Sc2ZrPdPt2 (space group C2/c, no. 15) was studied in DFT (r2SCAN), where its minimum first-shell coordination distance d_min of Zr equals 2.736 angstrom and its longest center-to-vertex distance in the Zr coordination polyhedron equals 2.769 angstrom.

SrZrAs2O8 (space group C2/m, no. 12) was studied in DFT (r2SCAN), where its minimum first-shell coordination distance d_min of Zr equals 2.037 angstrom and its longest center-to-vertex distance in the Zr coordination polyhedron equals 2.116 angstrom.

ZrTi2SnS8 (space group P2/m) was studied in r2SCAN+D3(BJ), where its minimum first-shell coordination distance d_min of Zr equals 2.534 angstrom and its longest center-to-vertex distance in the Zr coordination polyhedron equals 2.576 angstrom.

ZrTiSe4 (space group P2/m) was studied in rVV10, where its minimum first-shell coordination distance d_min of Zr equals 2.702 angstrom and its longest center-to-vertex distance in the Zr coordination polyhedron equals 2.704 angstrom.